Calculated properties

Within r²SCAN+rVV10, wurtzite AlN with Ca on 4.17% of the cation sites and Ge on 4.17% of the cation sites (stress-free, one quasi-random Al44Ca2Ge2N48 cell) is found to have a mean Born effective charge of aluminum at right angles to the c axis of 2.54 e, an average Born effective charge of Al along the c axis of 2.69 e, a mean Born effective charge of calcium at right angles to the c axis of 2.16 e, an average Born effective charge of Ca along the c axis of 2.21 e, a mean Born effective charge of germanium at right angles to the c axis of 3.00 e and an average Born effective charge of Ge along the c axis of 3.18 e. An O atom (in Cl3HfOZn; bonded to Zn and Hf) of the adsorbed product of the step Zn-O-H* + HfCl4 → Zn-O-HfCl3* + HCl (earlier: ZnMe2 binds at O-H and loses Me as CH4, then H2O replaces the grafted group's Me with OH, releasing CH4) on low-cristobalite SiO2 (101) facet terminated by single silanols at 4.9/nm² (coverage 0.61 per nm²) was studied in r²SCAN ΔSCF on r²SCAN+rVV10 geometries (remark: its lab check passed, but had no case like this; the product may have lower forms), where its O 1s core ionization energy (relative to the vacuum level of the surface with no adsorbate, calibrated using one experimental peak) equals 536.48 eV, its O 1s relative binding energy (substrate line set to zero) equals -1.50 eV, its initial-state contribution to the O 1s core-level shift relative to the substrate peak equals -0.41 eV and its final-state (screening) contribution to the O 1s binding energy shift from the substrate line equals -1.09 eV. Within r²SCAN+rVV10, free-standing 2H-MoSe2 monolayer with an C interstitial inside the layer is found to have a q at E_F = E_VBM + E_g/2 of 0.00 e. the elementary step *AlH2(N(CH3)3) → *AlH2 + *N(CH3)3 on the Al termination of RuAl(100) was studied in rev-vdW-DF2 (remark: the barrier may be too low, as DFT didn't follow the whole path), where its r(Al···N) of the scissile bond in the transition structure equals 3.21 angstrom, its magnitude of the imaginary vibrational wavenumber at the saddle point, slab kept rigid equals 22 cm^-1, its net Bader charge of the adsorbate at the transition state equals 0.20 e and its ZPE(TS) − ZPE(reactant state) equals -0.05 eV. One NH3 molecule in organosilicate glass (SiCOH) with CH3/Si = 2/3 (Si27C18O45H54 model) was studied in transition-state theory on r²SCAN on r²SCAN+rVV10 geometries (remark: not checked against measurements; the glass is a bond-switching model; uncertain by an order of magnitude or more; a real film may be far more permeable; in some cells a lower path may be missing, or what the saddle joins is unconfirmed, or the barrier is only a lower bound for its path, or the top is approximate, as no saddle converged), where its log10 of the permeability coefficient in mol/(m·s·Pa) at infinite dilution and 25 °C, median over 5 simulation cells equals -18.4, its log10 of the permeability coefficient in mol/(m·s·Pa) at infinite dilution and 200 °C, median over 5 simulation cells equals -17.1 and its log10 of the permeability coefficient in mol/(m·s·Pa) at infinite dilution and 400 °C, median over 5 simulation cells equals -16.4. The Al_{Si}–Al_{Si} complex in diamond cubic silicon (Fd-3m) (charge -1, spin 1/2, about D3d symmetry, nucleus: Si with 4 Si at 2.35 to 2.36 Å, 7.59 Å from the atom with the most spin, mean of 6 alike) was studied in hybrid DFT (HSE06), where its site spin magnetisation (Voronoi-cell integration) equals 0.006 electrons and its integrated p spin density inside the atomic PAW sphere equals 0.002 electrons. A Ru atom (in C8H10O2Ru; bonded to 6 C, and to 2 Mo of the surface) of reacted tricarbonyl(2,3-dimethylbutadiene)ruthenium (split into C8H10O2Ru (on Mo) and CO (on Mo)) on clean Mo(110) (coverage 0.89 per nm²) was studied in PBEsol ΔSCF on r²SCAN+rVV10 geometries (remark: not checked against measurements; other products may be lower; less sure for a transition metal in a compound), where its core-level Ru 3d5/2 binding-energy shift (relative to Ru bonded to 7 C in gaseous Ru(dmbd)(CO)3, after adding the adsorbate-free surface's work function) equals -2.16 eV. polar orthorhombic Hf0.5Zr0.5O2 with Ge substituting for 6.25% of the cations ((001) film at -3% biaxial strain, one quasi-random Hf15Zr15Ge2O64 cell, single domain, axis 1 the long one and 3 along the polarization as counted from fluorite) was studied in DFT (LDA) (remark: not checked against measurements; functionals disagree widely), where its e33 equals -0.81 C/m2. the aqueous cleavage of the Ge-Ge bond of GeH3-GeH3 (a cluster model of germanium) by HF2⁻ (3 further explicit waters, etchant at 1 mol/L, direct path with no adduct) was studied in PBE0-D3(BJ)/SMD//B3LYP-D4 (remark: this method missed its lab check; the change with temperature is unreliable; rough, as its top isn't a saddle; ωB97M-V's barriers for Ge and SiGe are far above those from measured etch rates), where its lg(k/s⁻¹) per bond from Eyring theory at 80 °C and c(etchant) = 1 mol/L equals -10.7. Within DD-PBE0 on HSE06 geometries, Cu on Zr's site in monoclinic ZrO2 (P21/c) (charge -2, spin 1/2, about C1 symmetry, nucleus: O with 1 Cu at 1.96 Å and 3 Zr at 2.13 to 2.25 Å, 1.96 Å from the atom with the most spin) is found to have a ¹⁷O isotropic hyperfine coupling constant of -33.7 MHz, an axial component of the ¹⁷O hyperfine tensor, (A∥ − A_iso)/2 of -9.07 MHz, an oxygen-17 quadrupole coupling constant (QCC) of -1.52 MHz and a site spin magnetisation (Voronoi-cell integration) of 0.049 electrons. Cl2/Al(111), clean surface (coverage 0.91 per nm², reacted: split into 2 × Cl (on Al), 1 Cl-Cl bond opened) was studied in r²SCAN+rVV10 (remark: this method missed its lab check), where its reactive adsorption energy relative to the gas-phase molecule (negative = exothermic) equals -4.57 eV. Within ωB97M(2)//PBE0-D3(BJ), the gas-phase reaction NbCl5 + HF → NbFCl4 + HCl (remark: not checked against measurements; the barrier from the reactants' complex may be much higher) is found to have a H_TS − ΣH(separated reactants) at 298 K, one step of 3.2 kJ/mol. A surface Hf atom (bonded to 6 O, and to O of the adsorbate; 1.1 Å below the adsorbate-free surface's top heavy atom) beside intact adsorbed MeOH on clean monoclinic HfO2(001) slab (coverage 0.95 per nm²) was studied in PBEsol ΔSCF on r²SCAN+rVV10 geometries (remark: its lab check passed, but had no case like this; the surface is metastable, as it has a lower form; at best metastable, as a reacted form is lower; less sure for a transition metal in a compound), where its Hf 4f7/2 relative binding energy (substrate line set to zero) equals 0.11 eV. the gas-phase dissociative electron attachment e⁻ + PCl2(NHMe) → PCl2 + NHMe⁻ was studied in ωB97M-V//ωB97X-D3(BJ) (remark: not checked against measurements), where its thermochemical threshold at 0 K equals 2.97 eV. Within transition-state theory on optB88-vdW//r²SCAN+rVV10, the reaction HfCp(NMe2)3 → C11H22HfN3* + H* (by C-H scission; HfCp(NMe2)3 = (cyclopentadienyl)tris(dimethylamido)hafnium) at a full inhibitor layer of iodoethane (bound by EtI → C2H4* + I* + ½ H2; 2.7 per nm²), less one molecule per cell, on clean W(110) (1.48 nm² cell, gas at 10 Pa) (remark: not checked against measurements; an unconfirmed saddle; the inhibitors move aside, over an unknown barrier; the reference layer relaxed to a lower form; with estimated vibrations) is found to have an activation energy of the reaction from the adsorbed state, from the local Arrhenius slope at 250 °C of 0.76 eV, a log10 of the forward rate constant from the adsorbed state (s⁻¹) at 250 °C of 5.8, a log10 of the rate constant of the reverse reaction in s⁻¹ at 250 °C of 0.8 and a log10 of the reactive sticking coefficient at 250 °C of -5.9. Within hybrid DFT (HSE06), O-vacancy defect near the interface of an amorphous HfO2 film on amorphous In2O3 (0.5 Å into the amorphous In2O3 from interface 2, at a site bonded to 1 Hf + 2 In) (remark: one site in one model; one charge is only metastable; a nearby site is lower; a lower state of another sort isn't counted; not converged with the cell's size; a lower structure may be missing; this method missed its lab check) is found to have an E_t − E_v (+2/+1), a-In2O3 of 3.25 eV, a CTL (+2/+1) depth below the a-In2O3 CBM of -1.21 eV, an E_t − E_v (+2/+1), a-HfO2 of 3.26 eV and a CTL (+2/+1) depth below the a-HfO2 CBM of 2.30 eV.